Calculated properties

According to GGA-PBEsol, Zn2Ni5Cu (I4/mmm, No. 139) (lattice fixed to that of CuNi5Al2) has a near-Fermi-level density of states (DOS, window half-width ≈ 0.2 eV) of 1.088 states/eV per atom, a degree of spin polarisation around EF of -22.37 % and a maximum local spin moment of 0.291 Bohr magnetons.
According to HISS, Au8Ag (I4/mmm) (+1% uniaxial strain along [110], other dimensions held) (remark: doubtful) has a near-Fermi-level density of states (DOS, window half-width ≈ 0.2 eV) of 0.225 states/eV per atom.